HSE06 on r2SCAN geometries run on InGaZnO4 quenched into the amorphous state at 3 K ps⁻¹, H atom (of a hydroxyl; nearest O at 0.992 and 1.79 Å; its O has Ga at 1.85 Å (which has 4 O), Ga at 2.14 Å (5 O)) at interstitial H (charge +1; as a hydroxyl; nearest metals Ga at 2.3 Å, Ga at 2.6 Å, In at 2.8 Å, In at 3.1 Å and In at 3.1 Å) (remark: such values missed their lab check, which had only other elements; a learned potential made the glass) finished: ²H quadrupole coupling constant C_Q = 0.214 MHz, electric field gradient asymmetry parameter = 0.09